Calculated properties

* half-Heusler PbAuDy: r²SCAN (remark: metallic, and in good metals electrons carry most of the heat) K/G 2.07, vl 3.34 km s⁻¹, S-wave velocity VS 1.81 km s⁻¹, average sound velocity 2.02 km s⁻¹, Debye temperature (ΘD) 204 K, κL,min 0.44 W/(m K)
* C₇H₉Cl₃GaN in P1̄, No. 2: r2SCAN+rVV10 shifted to the HSE06 gap RI at 589 nm (47° from the c axis) 1.61, refractive index n at 12° from [010] (λ = 589 nm) 1.75, index of refraction at 589 nm along a principal axis tilted 33° from a 1.83